Relaxed structures from a DFT study of these cases:
- bulk polar (Pca21) HfO2; stress-free
- bulk bcc Mo; stress-free
- a shorted capacitor of polar (Pca21) HfO2 (001) between Mo(110) electrodes; 8 cation planes thick, bcc Mo strained to fit the film, abrupt single-domain model

They can include metastable forms, forms that only their symmetry keeps from distorting, and reference structures, such as a clean host or a free molecule. Many lattices were held, and may come from another functional. Learned potentials proposed many of the starting structures, and made any amorphous part.

A periodic stack of film and electrode (3 H, 48 Hf, 55 Mo and 96 O atoms), relaxed in r2SCAN+rVV10 with its third lattice vector free:
202
Lattice="5.2214 0 0 0 15.0354 0 2.1789 -0.1055 31.6597" pbc="T T T"
Hf 5.079 9.99 0.044
O 0.792 6.605 0.548
O 3.365 0.957 0.643
O 3.365 10.97 0.638
O 0.763 1.557 0.703
O 3.439 5.977 0.771
O 0.818 11.584 0.781
O 1.436 8.952 1.082
O 3.987 13.551 1.129
O 1.384 14.041 1.143
O 3.985 3.526 1.164
O 1.379 4.024 1.168
O 4.034 8.588 1.196
Hf 0.189 7.556 2.42
Hf 2.769 9.965 2.445
Hf 2.785 14.986 2.429
Hf 0.182 2.589 2.452
Hf 2.803 4.899 2.486
Hf 0.18 12.643 2.468
O 4.541 0.9 3.146
O 1.938 6.618 3.125
O 4.525 10.93 3.129
O 1.937 1.631 3.163
O 4.556 5.9 3.178
O 1.921 11.643 3.187
O 1.21 8.963 3.645
O 3.859 3.548 3.718
O 1.241 3.966 3.713
O 3.826 8.58 3.684
O 3.834 13.6 3.683
O 1.236 14.008 3.692
Hf 2.445 2.6 4.993
Hf 5.064 4.921 4.996
Hf 2.452 7.608 4.957
Hf 5.053 9.939 4.95
Hf 2.447 12.632 4.977
Hf 5.054 14.959 4.972
O 0.697 6.637 5.646
O 3.308 10.916 5.643
O 0.686 11.652 5.642
O 3.301 0.891 5.656
O 0.688 1.631 5.661
O 3.3 5.899 5.651
O 3.996 3.555 6.241
O 1.388 3.974 6.243
O 4.003 8.566 6.21
O 1.392 8.986 6.194
O 3.999 13.584 6.217
O 1.385 14.002 6.22
Hf 5.405 2.604 7.507
Hf 2.797 4.93 7.504
Hf 5.406 7.612 7.48
Hf 2.794 9.938 7.475
Hf 5.4 12.622 7.482
Hf 2.788 14.955 7.491
O 1.943 11.656 8.142
O 4.551 0.888 8.159
O 1.942 1.636 8.169
O 4.559 5.896 8.158
O 1.945 6.648 8.153
O 4.548 10.908 8.152
O 3.853 8.565 8.736
O 1.244 8.988 8.729
O 3.852 13.581 8.734
O 1.239 13.997 8.735
O 3.858 3.556 8.76
O 1.248 3.979 8.764
Hf 2.445 2.612 10.024
Hf 5.055 4.927 10.023
Hf 2.445 7.612 10.003
Hf 5.054 9.931 9.995
Hf 2.447 12.623 9.99
Hf 5.058 14.958 9.999
O 5.899 11.661 10.64
O 3.29 0.882 10.657
O 5.902 1.644 10.674
O 3.286 5.884 10.66
O 5.899 6.658 10.651
O 3.293 10.902 10.658
O 3.991 13.58 11.246
O 1.384 13.999 11.246
O 3.991 3.549 11.282
O 1.38 3.984 11.296
O 3.993 8.56 11.26
O 1.379 8.991 11.254
Hf 5.416 2.609 12.538
Hf 2.814 4.941 12.54
Hf 5.413 7.602 12.519
Hf 2.8 9.928 12.509
Hf 5.399 12.617 12.485
Hf 2.79 14.959 12.502
O 4.58 0.854 13.133
O 4.606 5.847 13.127
O 1.987 6.693 13.12
O 4.564 10.893 13.149
O 1.946 11.664 13.13
O 1.97 1.662 13.162
O 3.89 3.534 13.81
O 1.28 3.996 13.84
O 3.87 8.55 13.786
O 1.257 9.006 13.783
O 3.857 13.562 13.763
O 1.249 13.993 13.758
Hf 2.44 2.63 15.048
Hf 2.421 7.652 15.027
Hf 5.036 9.938 15.022
Hf 2.423 12.585 14.992
Hf 5.039 14.917 14.979
Hf 5.057 4.927 15.059
O 3.254 5.874 15.512
O 5.869 6.702 15.521
O 3.285 0.855 15.59
O 5.88 1.648 15.595
O 3.234 10.843 15.596
O 5.867 11.662 15.647
O 3.928 3.596 16.336
O 3.965 8.539 16.346
O 1.298 9.044 16.345
O 3.902 13.561 16.305
O 1.334 13.939 16.286
O 1.344 3.941 16.453
Hf 5.284 2.493 17.489
Hf 2.82 5.089 17.47
Hf 5.432 7.568 17.493
Hf 2.828 9.848 17.545
Hf 5.369 12.648 17.515
Hf 2.73 14.97 17.464
O 4.781 5.683 17.811
O 2.152 6.966 17.787
O 6.171 0.749 18.009
O 3.484 1.716 18.028
O 4.199 11.167 18.035
O 1.586 11.353 18.316
H 4.331 14.235 18.471
H 5.482 9.255 18.755
H 1.589 3.627 18.865
Mo 2.223 7.175 19.948
Mo 6.142 0.281 20.029
Mo 4.969 5.745 19.988
Mo 3.352 1.702 20.111
Mo 4.511 8.486 20.114
Mo 1.634 9.923 20.087
Mo 1.468 12.636 20.088
Mo 3.801 13.957 20.148
Mo 2.715 4.427 20.234
Mo 4.15 11.252 20.171
Mo 5.623 3.056 20.285
Mo 6.036 7.817 22.224
Mo 4.665 0.976 22.284
Mo 1.815 2.327 22.309
Mo 4.153 3.75 22.314
Mo 6.505 5.166 22.279
Mo 3.659 6.493 22.254
Mo 3.162 9.192 22.268
Mo 5.569 10.583 22.26
Mo 2.733 11.935 22.264
Mo 5.158 13.306 22.293
Mo 2.281 14.668 22.268
Mo 2.725 4.44 24.449
Mo 4.632 8.526 24.442
Mo 1.784 9.882 24.45
Mo 6.077 0.304 24.477
Mo 3.222 1.668 24.461
Mo 5.587 3.055 24.455
Mo 5.082 5.806 24.459
Mo 2.243 7.163 24.464
Mo 4.162 11.254 24.489
Mo 6.541 12.61 24.473
Mo 3.695 13.968 24.462
Mo 4.621 0.982 26.622
Mo 7.024 2.374 26.627
Mo 4.16 3.733 26.626
Mo 3.18 9.175 26.639
Mo 6.512 5.116 26.66
Mo 3.673 6.496 26.661
Mo 6.038 7.804 26.686
Mo 5.553 10.541 26.666
Mo 2.735 11.965 26.695
Mo 5.105 13.314 26.691
Mo 2.244 14.66 26.696
Mo 5.549 2.941 28.682
Mo 2.819 4.468 28.68
Mo 4.249 11.191 28.714
Mo 6.023 0.408 28.774
Mo 7.044 9.881 28.774
Mo 3.125 1.664 28.886
Mo 5.139 5.692 28.925
Mo 2.103 6.986 28.941
Mo 4.576 8.386 28.873
Mo 6.51 12.487 28.942
Mo 3.698 14.155 28.881
O 3.477 9.823 30.13
O 6.249 8.584 30.291
O 5.524 14.013 30.271
O 2.89 3.259 30.404
O 5.455 4.1 30.435
O 2.815 13.18 30.472
Hf 4.581 2.529 31.599
Hf 7.203 4.792 31.559
Hf 4.746 7.44 31.648
Hf 4.6 12.53 31.591
Hf 7.214 14.86 31.593

A periodic stack of film and electrode (3 H, 48 Hf, 55 Mo and 96 O atoms), relaxed in r2SCAN+rVV10 with its third lattice vector free:
202
Lattice="5.2214 0 0 0 15.0354 0 -1.8233 -2.4538 31.7291" pbc="T T T"
Hf 2.479 2.645 0.001
Hf 2.448 12.558 0.008
O 0.712 1.619 0.537
O 3.355 0.925 0.623
O 3.36 5.936 0.614
O 0.757 6.619 0.574
O 3.365 10.895 0.663
O 0.761 11.577 0.705
O 1.372 14.034 1.096
O 3.996 3.573 1.214
O 1.377 3.988 1.175
O 3.998 8.546 1.224
O 1.411 8.942 1.227
O 3.992 13.544 1.188
Hf 2.798 -0.096 2.442
Hf 0.186 2.579 2.447
Hf 2.806 4.939 2.465
Hf 0.21 7.586 2.463
Hf 2.811 9.932 2.487
Hf 0.187 12.593 2.462
O 4.552 0.877 3.112
O 1.948 1.626 3.089
O 4.567 5.879 3.125
O 1.952 6.631 3.144
O 1.958 11.653 3.142
O 4.561 10.906 3.166
O 3.862 3.543 3.707
O 1.25 3.956 3.696
O 3.874 8.55 3.724
O 1.254 8.973 3.724
O 3.856 13.578 3.703
O 1.25 13.994 3.671
Hf -0.155 -0.097 4.968
Hf 2.457 2.594 4.971
Hf -0.15 4.91 4.981
Hf 2.46 7.605 4.995
Hf -0.151 9.92 4.998
Hf 2.462 12.613 4.979
O 3.307 0.873 5.621
O 0.697 1.625 5.621
O 3.311 5.878 5.636
O 0.697 6.631 5.642
O 3.306 10.895 5.648
O 0.699 11.649 5.638
O 4.005 3.537 6.228
O 1.397 3.963 6.226
O 4.004 8.549 6.242
O 1.395 8.974 6.24
O 4.009 13.569 6.221
O 1.396 13.993 6.21
Hf 2.804 -0.092 7.486
Hf 0.198 2.592 7.495
Hf 2.81 4.911 7.5
Hf 0.196 7.595 7.505
Hf 2.806 9.925 7.505
Hf 0.194 12.615 7.489
O 4.57 0.869 8.135
O 1.959 1.629 8.144
O 4.571 5.871 8.15
O 1.964 6.637 8.145
O 4.571 10.891 8.146
O 1.959 11.653 8.142
O 1.262 8.975 8.75
O 3.869 13.568 8.737
O 1.259 13.993 8.732
O 3.875 3.535 8.751
O 1.264 3.967 8.755
O 3.872 8.549 8.753
Hf -0.151 -0.089 10.001
Hf 2.457 2.598 10.02
Hf -0.154 4.908 10.022
Hf 2.457 7.595 10.015
Hf -0.153 9.921 10.009
Hf 2.459 12.617 9.998
O 3.298 0.861 10.639
O 3.295 5.861 10.649
O 0.68 6.649 10.637
O 3.298 10.886 10.646
O 0.687 11.658 10.637
O 0.689 1.639 10.652
O 1.394 13.995 11.247
O 3.999 3.529 11.276
O 1.389 3.972 11.29
O 4 8.546 11.265
O 1.385 8.979 11.261
O 4 13.566 11.252
Hf 2.81 -0.086 12.51
Hf 0.21 2.595 12.538
Hf 2.823 4.922 12.541
Hf 0.198 7.588 12.522
Hf 2.807 9.916 12.51
Hf 0.194 12.611 12.493
O -0.614 0.829 13.11
O 1.995 1.663 13.132
O -0.603 5.826 13.11
O 2 6.686 13.096
O -0.644 10.878 13.132
O 1.964 11.661 13.122
O 1.274 -1.045 13.756
O 3.908 3.516 13.802
O 1.296 3.988 13.84
O 3.876 8.537 13.78
O 1.266 8.997 13.779
O 3.885 13.545 13.78
Hf -0.157 -0.123 14.988
Hf 2.461 2.611 15.045
Hf 2.42 7.633 15.019
Hf -0.184 9.927 15.014
Hf 2.442 12.574 14.989
Hf -0.157 4.918 15.052
O 3.293 0.829 15.542
O 0.667 1.657 15.55
O 3.238 5.842 15.477
O 0.635 6.707 15.485
O 3.237 10.831 15.585
O 0.646 11.657 15.619
O 1.374 -1.136 16.277
O 3.944 3.592 16.326
O 3.955 8.522 16.328
O 1.287 9.04 16.335
O 3.943 13.589 16.35
O 1.348 3.917 16.468
Hf 2.734 -0.087 17.478
Hf 0.073 2.477 17.476
Hf 2.81 5.069 17.454
Hf 0.198 7.588 17.484
Hf 2.82 9.811 17.544
Hf 0.154 12.626 17.505
O 2.13 6.941 17.743
O -0.464 5.711 17.769
O 0.871 0.68 17.925
O 3.43 1.735 17.955
O -1.026 11.139 18.006
O 1.557 11.291 18.334
Mo 0.788 0.259 19.945
Mo -0.296 5.676 19.911
Mo 2.193 7.224 19.882
Mo 3.273 1.731 20.016
Mo 1.433 12.648 20.05
Mo 3.737 -1.044 20.11
Mo -0.747 8.522 20.088
Mo 1.565 9.889 20.062
Mo -1.1 11.261 20.127
Mo 2.671 4.407 20.225
Mo 0.309 3.074 20.265
Mo -0.14 -1.717 22.245
Mo 2.216 -0.346 22.22
Mo 1.235 5.158 22.243
Mo 3.612 6.492 22.203
Mo 0.76 7.816 22.171
Mo 3.116 9.194 22.215
Mo 0.298 10.589 22.22
Mo 2.679 11.941 22.225
Mo -0.636 0.984 22.258
Mo 1.73 2.323 22.268
Mo -1.133 3.744 22.277
Mo 3.626 -1.06 24.432
Mo 0.776 0.315 24.441
Mo 3.163 1.674 24.433
Mo 0.315 3.056 24.429
Mo 2.664 4.436 24.418
Mo -0.196 5.806 24.396
Mo 2.182 7.169 24.399
Mo -0.659 8.53 24.399
Mo 1.728 9.881 24.403
Mo -1.107 11.251 24.427
Mo 1.268 12.625 24.427
Mo -0.17 -1.722 26.622
Mo 2.219 -0.353 26.644
Mo -0.644 1.019 26.616
Mo 1.693 2.367 26.631
Mo -1.144 3.716 26.624
Mo 1.255 5.091 26.588
Mo 3.617 6.498 26.618
Mo 0.784 7.862 26.603
Mo 3.164 9.205 26.612
Mo 0.309 10.575 26.613
Mo 2.656 11.923 26.633
Mo -0.219 5.731 28.644
Mo 2.219 7.141 28.645
Mo -1.557 -1.148 28.717
Mo -1.019 11.299 28.726
Mo 0.823 0.251 28.804
Mo 3.123 1.724 28.775
Mo 0.282 3.125 28.805
Mo 2.534 4.414 28.844
Mo 1.359 12.598 28.83
Mo -0.435 8.522 28.877
Mo 1.67 9.814 28.859
H -0.899 4.318 29.759
H 0.143 -1.035 29.96
O 2.951 8.565 30.001
O -0.482 1.725 30.287
O 2.094 0.952 30.445
O 2.275 5.924 30.441
O -0.337 6.786 30.454
O 1.725 11.319 30.453
H -0.941 11.015 30.557
Hf 3.191 12.47 31.642
Hf 3.235 2.467 31.678
Hf 0.697 5.223 31.658
Hf 3.291 7.407 31.705
